crystal & symmetry & case & theory & remark & result \\
\hline
trigonal ordered W0.5Mo0.5S1.5Se0.5 & P3m1 & point defect S_Mo⁰ (next to 6 S), 36-atom supercell, elemental reference states & PET-OMat-S+D3(BJ) (machine-learned potential) & - & defect formation energy 5.39 eV \\
BN & F-43m & (110) surface, 5.1 Å film & DFT (PBE) & - & ionization energy 6.48 eV \\
PbFCl & P63/mmc & (11-20) surface, 8.5 Å film & r2SCAN meta-GGA & - & mean distance to the nearest neighbour 2.500 Å; distance between the film's outermost nuclei 6.561 Å; shortest distance between two atoms 2.276 Å \\
hexagonal Mn-Bi compound MnBi & P63/mmc & (10-10) face, thickness t = 3.7 Å & DFT (PBEsol) & - & work function 4.23 eV \\
tetragonal ordered In0.25Ga0.25Al0.5Sb & P-4m2 & point defect Ge_Sb (next to 2 Al and 2 In), x_Ge = 6.25% & DFT (PBE) & - & lattice constant a 4.436 Å; lattice constant c 12.67 Å; mean distance from the doped site to its 4 nearest neighbours 2.588 Å; change in volume per atom -1.319 % \\
triclinic Ba2NaAgCu2O4 & P-1 & - & AM05 & doubtful & hole mass (harmonic mean over directions) 1.954 m_e \\
monoclinic yttrium scandium aluminum nitride (YSc3AlN5) & Cm & point defect N_i⁰, 30-atom simulation cell & DFT-LDA & doubtful: the moment doesn't fit the electron count, so bands are partly filled on this k-mesh & net spin moment of the cell 0.510 μB; largest spin moment on one atom 0.129 μB \\
hexagonal Mg-Bi compound MgBi & P-6m2 & (11-20) face, thickness t = 9.1 Å & DFT (PBEsol) & - & density of states within about 0.2 eV of the Fermi level 0.344 states/eV per atom \\